Ni1 P1 W1 in P-62m, No. 189, (11-21) face by r2SCAN (remark: on the NiP side of (11−21), S next to W, H to Ni and W) → energy of H2S's fragments side by side in r2SCAN -2.99 eV
CoNiPt2 in P4/mmm, (102) surface by r2SCAN (remark: on (102), S next to Ni, H to Ni and Pt) → energy of H2S's fragments side by side in r2SCAN -1.72 eV
Ni1 Pd1 Te1 in Pnma, No. 62, (210) face by r2SCAN (remark: on (210), next to Ni and Pd) → energy of H2S's fragments side by side in r2SCAN -0.34 eV
Al1 Mn1 Ni6 in P4/mmm, No. 123, (112) face by r2SCAN (remark: on (112), next to Mn and Ni) → energy of H2S's fragments side by side in r2SCAN -2.38 eV